[mBEEF] KAcFeH6 (space group P3m1) (remark: doubtful: it relaxed to a cell whose proportions differ from the given one's by over 8%): hole mass (harmonic mean over directions) = 9.112 m_e